First-principles data

- orthorhombic CaYZn4 (Immm, orthorhombic): DFT (r2SCAN) Bader volume averaged over Ca sites 14.1 Å³, Bader volume averaged over Y sites 16.9 Å³, Bader volume averaged over Zn sites 23.1 Å³
- tetragonal Ti4NbNi (P4/mmm, tetragonal): DFT (r2SCAN) real permittivity ε′ at 633 nm -7.0, Im(ε) at 633 nm 24
- orthorhombic Ni2IrSi (Fmmm, orthorhombic): DFT (r2SCAN) magnetic moment 0.2 μB per atom
- orthorhombic SrYPd10 (Pmmm, orthorhombic): DFT (r2SCAN) CIE 1976 lightness 82, CIELAB red-green coordinate a* -1, CIE b* 6, colour coordinate C* (CIELAB) 6
- orthorhombic Ag2Ga10Sn (Fmmm, orthorhombic): DFT (r2SCAN) density of electronic states at ε_F 0.34 per eV per atom
- tetragonal FrLiCdPo2 (I-4m2, tetragonal): r2SCAN+rVV10 Bader volume averaged over Fr sites 44.4 Å³, Bader volume averaged over Li sites 4.2 Å³, Bader volume averaged over Cd sites 25.8 Å³, Bader volume averaged over Po sites 53.3 Å³
- orthorhombic PtZnAl2 (Cmcm, orthorhombic): DFT (r2SCAN) intensity reflection coefficient at 450 nm 55 %, intensity reflection coefficient at 550 nm 52 %, intensity reflection coefficient at 633 nm 58 %, intensity reflection coefficient at 650 nm 59 %
- orthorhombic Fe5CoPt4 (Pmmm, orthorhombic): DFT (r2SCAN) magnetic moment 1.9 μB per atom
- orthorhombic VMo5Rh6 (Immm, orthorhombic): DFT (r2SCAN) unscreened intraband plasma energy 6.88 eV, minimum unscreened plasma energy over polarizations 6.70 eV, lowest volume plasmon energy E_p 9.95 eV, localised surface plasmon Q factor (−ε_1/ε_2) for 633 nm light 0.11, solar energy absorption of an opaque layer 31 %, T_vis of a 10 nm film 9 %
- LiAgInF5 (C2/c): r2SCAN shifted to the HSE06 gap RI (long-wavelength limit) 1.49, electronic part of the relative permittivity (ε_el) 2.23, index of refraction at 589 nm 1.51, birefringence in the long-wavelength limit 0.011, birefringence Δn at 589 nm 0.012, ν_d 65
- FeNi2 (C2/m): DFT (r2SCAN) Bader volume averaged over Fe sites 10.4 Å³, Bader volume averaged over Ni sites 11.3 Å³
- CsNaMnCl4 (P21/m): r2SCAN+U+rVV10 shifted to the HSE06 gap direct-transition absorption onset at α = 1 × 10⁴ cm⁻¹ 5.70 eV, theoretical onset–gap separation (E_onset − E_gap) 0.33 eV, direct-transition absorption onset at α = 10 × 10⁴ cm⁻¹ 6.62 eV, direct-transition absorption coefficient α(589 nm) 0.00 per μm, ideal solar cell efficiency η (thickness L = 0.5 μm, direct absorption) 0.0 %
- orthorhombic LiPbPO4 (Pna2_1, orthorhombic): r2SCAN shifted to the HSE06 gap with spin–orbit coupling direct-transition absorption onset at α = 1 × 10⁴ cm⁻¹ 4.88 eV, theoretical onset–gap separation (E_onset − E_gap) 0.43 eV, direct-transition absorption onset at α = 10 × 10⁴ cm⁻¹ 5.14 eV, direct-transition absorption coefficient α(589 nm) 0.00 per μm, ideal solar cell efficiency η (thickness L = 0.5 μm, direct absorption) 0.0 %
- triclinic C26H34Br4Ru2 (P-1, triclinic): r2SCAN+rVV10 volume per atom 10 A^3/atom
- Fe6CoGe (P4/mmm): DFT (r2SCAN) real permittivity ε′ at 633 nm -2.7, Im(ε) at 633 nm 20
- ScCuGa2 (Cmcm): DFT (r2SCAN) Sc-site V_zz 2.02 ×10²¹ V/m², (V_xx − V_yy)/V_zz at the Sc site 0.35, absolute value of the nuclear quadrupole coupling constant of scandium 10.8 MHz, highest NQR transition frequency for Sc 2.28 MHz, Cu-site V_zz 1.61 ×10²¹ V/m², (V_xx − V_yy)/V_zz at the Cu site 0.81
- triclinic NiP4O11 (nickel ultraphosphate) (P-1, triclinic): r2SCAN+U effective mass of holes at 14° to the ab-plane normal 2.2 mₑ, effective mass of holes in a direction inclined at 11° to [1−10] 4.3 mₑ
- C16H20CoN14 (P-1): r2SCAN+rVV10 average partial charge on cobalt by Bader partitioning 1.34 e, average partial charge on carbon by Bader partitioning 0.91 e, average partial charge on nitrogen by Bader partitioning -1.33 e, average partial charge on hydrogen by Bader partitioning 0.14 e
- monoclinic Pd2Pt4Ag (C2/m, monoclinic): DFT (r2SCAN) ΔE_f 0.0 eV/atom
- tetragonal MoPt12Ga3 (P4/mmm, tetragonal): r2SCAN with spin–orbit coupling MAE density 0.27 MJ/m³, magnetic anisotropy energy (MAE) 0.41 meV per magnetic atom
- Mn3FeN4 (I-42m): DFT (r2SCAN) CIE 1976 lightness 75, CIELAB red-green coordinate a* -6, CIE b* -2, colour coordinate C* (CIELAB) 7
- Ag6CuSe4 (I-42m): DFT (r2SCAN) Im ε_inter at ħω = 0.5 eV 11, Im ε_inter at ħω = 0.75 eV 8.1, Im ε_inter at ħω = 1 eV 4.5, Im ε_inter at ħω = 1.25 eV 3.9, Im ε_inter at ħω = 1.5 eV 3.9, Im ε_inter at ħω = 2 eV 4.6
- NbCo2Ir (P4/mmm): DFT (r2SCAN) minimum cobalt–iridium bond distance d_min 2.64 Å, minimum niobium–cobalt bond distance d_min 2.64 Å
- MgIrF6 (R-3): DFT (r2SCAN) in-plane (ab) electron effective mass 23 mₑ, effective mass of electrons along the crystallographic c axis 8.7 mₑ